* Ca + Br system (two neutral atoms in free space), lowest electronic state found, head-on collision, vs. center-of-mass energy: scalar-relativistic ωB97M-V (remark: not checked against measurements) turning-point distance for a collision energy of 1000 eV 0.540 Å, turning-point distance for a collision energy of 3000 eV 0.3713 Å
* amorphous Si3N4 surface with 4.3 NH2 nm⁻² and 4.3 NH nm⁻², reaction [C6H4N3]* + HfCl4 → Cl* + [C6H4N3]HfCl3 at a full inhibitor layer of benzotriazole (bound by benzotriazole + NH2* → C6H4N3* + NH3; 3.4 per nm²), less one molecule per cell,, 1.16 nm² supercell: optB88-vdW//r2SCAN+rVV10 (remark: not checked against measurements; its edge-sharing tetrahedra may be unusually reactive; one patch of a glass that a learned potential made; the slab has a lower form) E(adsorbed products) − E(separated reactants) -1.03 eV, reaction energy between isolated reactants and isolated products 0.37 eV
* amorphous InGaZnO4 with a low mass density of 5.24 g cm⁻³, O atom (neighbours Ga at 1.84 Å (which has 4 O), Ga at 1.88 Å (3 O), In at 2.07 Å (5 O); 2.97 Å from the defect) at an O vacancy (charge 0; the missing O was bonded to 1 In, 1 Ga and 1 Zn; nearest metals Ga at 1.5 Å, Zn at 1.7 Å, In at 2.3 Å, Zn at 3.0 Å and Zn at 3.2 Å): r2SCAN (remark: not checked against measurements; a learned potential made the glass; the structure isn't a minimum in HSE06; with the core hole its sign may differ) ΔEB(O 1s, initial state) with respect to the pristine-film O average 0.38 eV, ΔEB(O 1s, initial state) with respect to the same site in the defect-free cell -0.29 eV
* gaseous MoCl2I, name: dichloroiodomolybdenum: ωB97M-V//ωB97X-D3(BJ) Mo 4d component of the MO hosting the attached electron after geometry relaxation of the anion 64 %, Cl 3p component of the MO hosting the attached electron after geometry relaxation of the anion 20 %, I 5p component of the MO hosting the attached electron after geometry relaxation of the anion 12 %, root-mean-square (RMS) radius of the orbital occupied by the extra electron in the geometry-optimized anion 1.9 Å